Crystal & Symmetry & Case & Functional & Remark & Result \\
\hline
CoPtNiSi3 & R3m & neutral missing Pt atom, periodic cell with 24 atoms & r2SCAN & - & electronic DOS in a window of about ±0.4 eV centered on the Fermi energy 0.474 states/eV per atom \\
Mg8Pt2Bi3 & Cmmm & - & r2SCAN & - & electronic DOS in a window of about ±0.4 eV centered on the Fermi energy 0.320 states/eV per atom \\
NbW2Mo5 & I4/mmm & neutral Mo-on-W antisite, 32-atom cell & rMS-RPBEl & - & electronic DOS in a window of about ±0.4 eV centered on the Fermi energy 0.493 states/eV per atom \\
titanium silicide (Ti$_{3}$Si) & Pm$\bar{3}$n, no. 223 & hafnium replacing titanium, 1 in 24 & r2SCAN & - & electronic DOS in a window of about ±0.4 eV centered on the Fermi energy 1.319 states/eV per atom \\
titanium gallium silicide (Ti$_{5}$GaSi$_{2}$) & I4/mcm, no. 140 & neutral missing silicon atom, 32-atom cell & HSE06 & - & electronic DOS in a window of about ±0.4 eV centered on the Fermi energy 0.779 states/eV per atom \\
ordered LaTe$_{0.75}$S$_{0.25}$ & R$\bar{3}$m, no. 166 & - & HSE06 & - & electronic DOS in a window of about ±0.4 eV centered on the Fermi energy 0.476 states/eV per atom \\
strontium calcium ruthenium oxide (Sr$_{2}$CaRuO$_{6}$) & Fm$\bar{3}$m, no. 225 & - & PBEsol & not the ground state & electronic DOS in a window of about ±0.4 eV centered on the Fermi energy 0.388 states/eV per atom; spin polarization near E$_{F}$ 50.95 %; modulus of rigidity (Hill average) 36.58 GPa; Hill-averaged Young's modulus 99.99 GPa; C$_{11}$ 255.9 GPa; C$_{12}$ 59.49 GPa \\
Ru2Cl5Br & Amm2, orthorhombic & substitutional S on the Cl site (site 1 of 3), substitution level 1/20 & r²SCAN+D3(BJ) & - & electronic DOS in a window of about ±0.4 eV centered on the Fermi energy 0.674 states/eV per atom \\
Cr-Ir-Rh compound CrIr$_{2}$Rh & P4/mmm, no. 123 & neutral missing rhodium atom, 32-atom cell & BEEF-vdW & - & electronic DOS in a window of about ±0.4 eV centered on the Fermi energy 0.962 states/eV per atom; spin polarization near E$_{F}$ 32.39 %; largest on-site spin moment 1.911 μ_B \\
TiTaCo$_{2}$AlNi$_{3}$ & Pmm2, no. 25 & - & r2SCAN & - & electronic DOS in a window of about ±0.4 eV centered on the Fermi energy 0.584 states/eV per atom \\
SrRh$_{6}$Ge$_{3}$Si & P$\bar{6}$m2, no. 187 & neutral missing germanium atom, 33-atom cell & r2SCAN & - & electronic DOS in a window of about ±0.4 eV centered on the Fermi energy 0.504 states/eV per atom \\
ordered BaGa$_{0.5}$Al$_{0.5}$ & R3m, no. 160 & - & r²SCAN+rVV10 & - & electronic DOS in a window of about ±0.4 eV centered on the Fermi energy 0.762 states/eV per atom \\